Calculated properties

compound & space group & system & functional & remark & result & measured \\
\hline
MoMn$_{3}$Zn$_{4}$ & P4/mmm, #123 & - & DFT-PBE & - & magnetic moment per atom 1.15 Bohr magnetons per atom & - \\
CaGa$_{4}$O$_{7}$ & C2/c, #15 & +1% biaxial strain in the (001) plane & PBE+D3 & - & m$_{e}$* 0.35 m0 & - \\
PdTe2 & P-3m1 & - & DFT-PBE & - & lowest ω$_{opt}$(Γ) (< 0 if imaginary) 73.45 cm-1 & - \\
SnSe & - & isolated sheet & HSE06@PBE & - & electron affinity (EA) 3.20 eV & - \\
Zn4SSeTe2 & Cm, no. 8 & - & DFT-PBE & - & formation energy per atom -0.59 eV/atom & - \\
TiSi & P6$_{3}$/mmc, #194 & - & DFT-PBEsol & doubtful & DOS within ~0.2 eV of E$_{F}$ 0.557 states/eV per atom & - \\
Pb$_{2}$ZrHfO$_{6}$ & P4mm, #99 & - & DFT-PBE & - & cell volume per atom 14.8 Å³/atom & - \\
ScTaN2F2 & P-4m2 & - & rev-vdW-DF2 & doubtful: it includes the strain energy of another functional's geometry & formation energy per atom -2.37 eV/atom & - \\
AgLaO$_{2}$ & R-3m, #166 & - & PBE+D3 & - & hole conductivity effective mass (directional harmonic mean) 1.058 m0 & - \\
SnSi4Ge5 & I-4 & -1% uniaxial strain along [001] & DFT-r2SCAN & - & m$_{e}$* 0.26 m0 & - \\
TaNbO$_{4}$ & Pmmm, #47 & +1.2% uniaxial strain along [010] & vdW-DF-C09 & - & DOS within ~0.4 eV of E$_{F}$ 0.400 states/eV per atom & - \\
HfSSe & - & sheet, -0.8% uniaxial strain along a shortest lattice vector & DFT (LDA) & - & strain energy E$_{s}$ 0.797 meV atom⁻¹; uniaxial stress (tension positive) -0.642 N/m & - \\
Sr$_{2}$SiCO$_{6}$ & R32, #155 & - & SevenNet-l3i5+D3(BJ) (machine-learned potential) & without LO-TO splitting & highest optical phonon frequency at Γ 1344 cm-1 & - \\
Zn$_{4}$SeTe$_{3}$ & P-4m2, #115 & - & HSE06@PBE & - & calculated E$_{g}$^dir 2.053 eV & - \\
GeSiP$_{2}$ & Cm, #8 & +1.5% biaxial strain in the (010) plane & PET-OMat-S (machine-learned potential) & - & cell volume per atom 17.5 Å³/atom & - \\
LaAgZnAs$_{2}$ & P3m1, #156 & +1.8% shear strain between [1-100] and [0001] & MACE-MPA-0 (machine-learned potential) & - & lowest ω$_{opt}$(Γ) (< 0 if imaginary) 60.08 cm-1 & - \\
K$_{3}$MoF$_{6}$ & Fm-3m, #225 & - & DFT (LDA) & - & calculated electronic band gap 0.99 eV & - \\
Y$_{2}$ZnZrO$_{6}$ & P2$_{1}$/c, #14 & - & DFT-PBE & doubtful & m$_{e}$* 1.13 m0 & - \\
Ti$_{2}$HfCN$_{2}$ & I4/mmm, #139 & - & DFT-PBEsol & - & formation energy per atom -1.58 eV/atom & - \\
Ga$_{2}$AlN$_{3}$ & R3, #146 & - & DFT-PBEsol & - & a-axis length 5.468 angstrom; c 15.38 angstrom; mass per unit volume 5.215 g/cm³; ⟨d$_{NN}$⟩ 1.915 angstrom & - \\
SnS$_{2}$ & P4$_{2}$/nmc, #137 & - & PBE+D3(BJ) & - & lowest ω$_{opt}$(Γ) (< 0 if imaginary) 40.95 cm-1 & - \\
Sn$_{6}$C$_{5}$ & C2/m, #12 & - & MACE-MPA-0 (machine-learned potential) & - & cell volume per atom 15.2 Å³/atom & - \\
Ge$_{5}$HfN$_{8}$ & F-43m, #216 & - & DFT-PBE & - & mass per unit volume 7.107 g/cm³; ⟨d$_{NN}$⟩ 1.989 angstrom; a-axis length 8.485 angstrom; mean distance d$_{avg}$ of the 4 nearest atoms from the Hf site 2.030 angstrom & - \\
TiO2 & Fd-3m & at 4.5 GPa & DFT-PBEsol & - & average electronic part of the relative permittivity 3.190; long-wavelength index of refraction (isotropic average) 1.786; n$_{e}$ − n$_{o}$ 0.000 & TiO2 (anatase, I41/amd) at ambient pressure: refractive index 2.54 (at 550 nm); TiO2 (rutile, P42/mnm) at ambient pressure: electronic permittivity 7, size of the birefringence 0.287 (at 589 nm) \\